| Compound | Case | Functional | Remark | NQCC C_Q for ¹⁷O [MHz] |
|---|---|---|---|---|
| amorphous In-Ga-Zn oxide (In:Ga:Zn = 10:1:1) | O atom (bonded to 3 In; 3.73 Å from the defect) at interstitial H (charge -1; as a hydroxyl; nearest metals In at 2.3 Å, Zn at 2.4 Å, In at 2.5 Å, In at 2.7 Å and In at 2.9 Å) | HSE06 on r2SCAN geometries | such values missed their lab check; a learned potential made the glass; it may ionize in a larger cell; metals trap two of the electrons, and in HSE06 such forms are almost never as stable as charge +1; includes a lasting rearrangement of the glass | 5.55 |
| amorphous ternary oxide containing gallium and zinc in a mole ratio of 1 to 1 | O atom (bonded to 2 Ga and 2 Zn at 1.84 to 2.22 Å), undefected host, quenched structure no. 7 | LAK on r2SCAN geometries | such values missed their lab check; a learned potential made the glass | -3.90 |